* Cs2ZrTe3 in C2/m, #12, no spin: DFT (PBE) formation energy -1.03 eV/atom